Calculations on MgBi2 (Cmcm, no. 63) with r2SCAN+rVV10 yield a dNN(Mg–Bi) of 2.98 Å and a Bi–Bi nearest-neighbor distance of 3.26 Å.